[r2SCAN+rVV10] CaAgBi (Pnma): mean Bader basin volume (Ca) = 15.2 Å³, mean Bader basin volume (Ag) = 24.0 Å³, mean Bader basin volume (Bi) = 39.1 Å³
[r²SCAN] La2Ni2Rh (Immm): mean Bader basin volume (La) = 21.5 Å³, mean Bader basin volume (Ni) = 16.3 Å³, mean Bader basin volume (Rh) = 22.2 Å³